As measured, MoTe2 (P63/mmc) has a = 3.53, c = 13.96 Å (2H).
Task: estimate the r²SCAN+rVV10 result for 2H-MoTe2 in P63/mmc.
Answer: a 3.542 Å and unit-cell edge length c 14.19 Å